ScPb [Pnma] by r2SCAN -> bulk modulus 67 GPa
Sc3Ag2In [P4/mmm] by PET-OMat-S (machine-learned potential) -> bulk modulus 74 GPa
Mg4PbSiO8 [P3m1] by MACE-MPA-0+D3(BJ) (machine-learned potential) -> bulk modulus 101 GPa
NbRu2Mg [Fm-3m, #225] by PBEsol -> bulk modulus 208 GPa